## AlCu$_4$Zr (P6/mmm, No. 191)
r2SCAN results
interband ε$_2$ at 0.5 eV: 78
interband ε$_2$ at 0.75 eV: 33
interband ε$_2$ at 1 eV: 30
interband ε$_2$ at 1.25 eV: 36
interband ε$_2$ at 1.5 eV: 21
interband ε$_2$ at 2 eV: 10